Formula & Space group & Case & Theory & r_min(Bi–S), charge state q = 0 [Å] & off-centre displacement of the Bi atom at charge 0 [Å] \\
\hline
zinc-blende CdS & F-43m & point defect Bi_Cd & r2SCAN & 2.67 & 0.73 \\